Simulation summary

## R8 elemental silicon (space group R-3)
modified Tersoff (force field) results
remark: doubtful: it relaxed to a cell whose proportions differ from the given one's by over 8%
transverse acoustic velocity v_T in polycrystalline form: 3.427 km/s
elastic-constant Debye temperature T_D: 440.2 K
expt.: Si (Fd-3m): Debye temperature 658 K (value at 0 K); Si (diamond, Fd-3m): transverse speed of sound 5845 m/s, or 5.845 km/s (298 K)

## Ge2 Hf1 O8 Sn1 (space group Cmmm)
PBEsol results
transverse acoustic velocity v_T in polycrystalline form: 3.893 km/s
elastic-constant Debye temperature T_D: 583.5 K

## As2 Ga3 P1 (space group I-4m2)
PBE results
transverse acoustic velocity v_T in polycrystalline form: 3.042 km/s
elastic-constant Debye temperature T_D: 354.0 K

## ordered Mg0.25Zn0.75Se (space group Cm)
PBE results
transverse acoustic velocity v_T in polycrystalline form: 2.231 km/s
elastic-constant Debye temperature T_D: 256.0 K

## B2AlSb3 (space group C2221)
PBEsol results
transverse acoustic velocity v_T in polycrystalline form: 3.168 km/s
elastic-constant Debye temperature T_D: 377.1 K

## Hg2 Se3 Zn1 (space group C2)
PBE results
transverse acoustic velocity v_T in polycrystalline form: 1.124 km/s
elastic-constant Debye temperature T_D: 123.4 K

## Ge1 S1 Se1 (space group Pc)
PET-OMAD-S (machine-learned potential) results
transverse acoustic velocity v_T in polycrystalline form: 1.763 km/s
elastic-constant Debye temperature T_D: 198.3 K

## Hf3 Zn1 (space group Pmm2)
PBEsol results
transverse acoustic velocity v_T in polycrystalline form: 1.773 km/s
elastic-constant Debye temperature T_D: 219.5 K

## ordered In0.25Ga0.25Al0.5Sb (space group P-4m2)
r2SCAN results
transverse acoustic velocity v_T in polycrystalline form: 2.468 km/s
elastic-constant Debye temperature T_D: 260.9 K

## Lu1 O3 Y1 (space group P21/m)
PBEsol results
transverse acoustic velocity v_T in polycrystalline form: 2.460 km/s
elastic-constant Debye temperature T_D: 353.3 K

## Li2S3 (space group Cmc21)
PBEsol results
transverse acoustic velocity v_T in polycrystalline form: 2.639 km/s
elastic-constant Debye temperature T_D: 334.0 K

## ordered Mg0.75Zn0.25O (space group P4/mmm)
PBE results
transverse acoustic velocity v_T in polycrystalline form: 4.877 km/s
elastic-constant Debye temperature T_D: 752.9 K